Ba2MnUO6 (Fm-3m): theory against experiment

Curie-Weiss temperature
- experiment: -5 K ((NH4)3FeF6 type, fit from 77 to 1200 K, magnetic susceptibility)
- calculated, r²SCAN+U: 56 K
- calculated, r²SCAN+U fit to orders: 56 K

Curie temperature
- experiment: 55 K
- calculated, r²SCAN+U fit to orders, Monte Carlo: 46 K
- calculated, r²SCAN+U: 46 K

Lattice constant a
- experiment: 8.52 Å ((NH4)3FeF6 type)
- experiment: 8.469 Å ((NH4)3FeF6 type)
- calculated, DFT (PBEsol): 8.357 Å